r²SCAN gives a (101)-oriented Pd5GaAs surface in P4/mmm, #123 a specific surface energy of 1.3 J/m^2.
r2SCAN+rVV10 gives Cu2SiTe3 in Cmc2_1, #36 (temperature: 300) a largest principal value of the r2SCAN BTE lattice thermal conductivity tensor at 300 K of 7.92 W/m·K, an isotropic average of the lattice thermal conductivity tensor at 300 K without isotopic disorder (phonon Boltzmann equation, r2SCAN meta-GGA) of 7.74 W/m·K, a 4ph scattering rate Γ_4ph normalised by the total rate for heat-carrying modes at 300 K (BTE with r2SCAN force constants) of 15.6 %, a mean free path above which phonons carry half of the heat at 300 K (Boltzmann transport, r²SCAN) of 135.8 nm, a r2SCAN-BTE κ_l ∥ a at 300 K of 7.68 W/m·K and a κ_ph(300 K) parallel to b from the Peierls–Boltzmann equation at the r²SCAN level of 7.12 W/m·K.
r²SCAN predicts that a (001)-oriented RbKNaAlH2F4 surface in P4_2/mmc, #131 has a specific surface energy of 0.5 J/m^2.
r2SCAN+U predicts that TiTaO4 in P2_1/c, #14 has a r2SCAN+U full-QHA orientation-averaged linear expansion coefficient α_L(300 K) of 3.8 ×10⁻⁶ K⁻¹, a degree of cancellation of the positive thermal expansivity contribution by negative-γ phonon modes at T = 300 K (Hubbard-corrected r2SCAN) of 11 % and a r2SCAN+U lattice thermal conductivity divided by linear CTE at 300 K of 2.92 MW/m.
r2SCAN+rVV10 gives AsTe2 in C2, #5 a mass density of 5.79 g/cm3, an energy above the convex hull of competing phases of 49 meV atom⁻¹ and a cohesive energy of 2.65 eV per atom.
a learned potential, on a structure that the potential relaxed and DFT didn't gives YZrIn in I4/mmm, #139 a V_MLIP (MLIP-relaxed geometry, not DFT-relaxed) of 25.90 Å^3/atom, a formation energy from a machine-learning potential on its own relaxed structure without DFT relaxation of -0.385 eV per atom and an energy relative to competing phases from a machine-learning potential, on a geometry optimized with the potential but not with DFT of 58 meV atom⁻¹.
r²SCAN gives Y2Sc4O9 in P6_3cm, #185 a modulus of rigidity (G) of 75 GPa and a Young's modulus of elasticity of 194 GPa.
r2SCAN+U predicts that FeGaRh2O6 in Pc, #7 has a volume of 10 Å^3/atom.
HSE06 with spin-orbit coupling where it matters, over all directions gives AlGeSi3Te in R-3m, #166 an electron effective mass m* of 0.41 m_0.
r²SCAN gives Li4O(O2) in P-6m2, #187 a mass density of 2.25 g/cm3, an energy above the convex hull of competing phases of 100 meV atom⁻¹ and a cohesive energy of 3.73 eV per atom.
r²SCAN predicts that Mg2AlSbN4 in Pmn2_1, #31 has a bulk modulus K of 147 GPa.
r²SCAN gives CaZr(BO3)2 in R-3 a r2SCAN-BTE κ_l ∥ a at 300 K of 7.92 W/m·K, a κ_ph(300 K) parallel to b from the Peierls–Boltzmann equation at the r²SCAN level of 7.92 W/m·K, a phonon thermal conductivity along the c axis at 300 K from r2SCAN Boltzmann transport calculations of 5.09 W/m·K, a mean free path above which phonons carry half of the heat at 300 K (Boltzmann transport, r²SCAN) of 23.4 nm, an isotropic average of the lattice thermal conductivity tensor at 300 K without isotopic disorder (phonon Boltzmann equation, r2SCAN meta-GGA) of 7.13 W/m·K and a 4ph scattering rate Γ_4ph normalised by the total rate for heat-carrying modes at 300 K (BTE with r2SCAN force constants) of 5.5 %.
r2SCAN+rVV10 gives Pb3CdTe4 in Pm-3m a modulus of rigidity (G) of 26 GPa and a Young's modulus of elasticity of 65 GPa.
r²SCAN gives CsZn2GeP3 in Ama2, #40 a mass density of 4.52 g/cm3, an energy above the convex hull of competing phases of 7 meV atom⁻¹ and a cohesive energy of 2.91 eV per atom.
r²SCAN predicts that Ba3Al4O9 in P-1, #2 has an E_form of -3.3 eV per atom.
r²SCAN gives a (012)-oriented NiPt3Si4 surface in P2_1/m, #11 (nonmagnetic calculation) a specific surface energy of 1.3 J/m^2.